DFT results

A freestanding sheet of SnSSe (in the unit cell of PtSSe) was studied in HSE06 hybrid DFT (remark: doubtful), where its electron affinity equals 4.99 eV.

Within DFT-LDA, ordered PbZr$_{0.5}$Ti$_{0.5}$O$_3$ [P4mm] (under biaxial strain of +2.4% in the (001) plane) is found to have a volume per atom of 13.3 Å³/atom.

Within r2SCAN meta-GGA, L12 FeNi$_3$ (remark: doubtful: it includes the strain energy of another functional's geometry) is found to have a formation enthalpy of -0.12 eV/atom.

CsCl-type RuSc (under biaxial strain of -0.75% in the (001) plane) was studied in PW91, where its electronic density of states near the Fermi level (within about 0.2 eV) equals 0.925 states/eV per atom and its average v$_F$ equals 5.112 10⁵ m/s.